First-principles data

rhombohedral Al$_{3}$BC (R3m)
functional: DFT (r2SCAN)
shear modulus: 124 GPa
Young's modulus: 291 GPa

triclinic UO$_{3}$ (P$\bar{1}$)
functional: r2SCAN+rVV10
shear modulus: 42.2 GPa
Young's modulus: 104 GPa

α-PbO2-type MnF$_{2}$
functional: r2SCAN+U
shear modulus: 26 GPa
Young's modulus: 69 GPa
expt.: MnF2 (rutile, P42/mnm): shear modulus 30.84 GPa (298 K, Hill average from single-crystal elastic constants, resonance)

orthorhombic K$_{2}$MgBr$_{4}$ (Cmmm)
functional: r2SCAN+rVV10
shear modulus: 9 GPa
Young's modulus: 23 GPa